DFT results

orthorhombic Pd4Cu5(001) surface (space group Immm, orthorhombic), 10.6 Å thin film; r²SCAN+SOC; workfunction 4.91 eV
monoclinic La2Ni2Ga(010) surface (space group C2/c, monoclinic), 11.0 Å thin film; HSE12; workfunction 2.96 eV
hexagonal La3NiInS7 (space group P63, hexagonal); DFT (r2SCAN) (remark: not the ground state); formation energy per atom -1.84 eV per atom
LiBr, (11-20) film, slab thickness of about 8 Å; DFT-PBEsol; E_vac − E_VBM 7.21 eV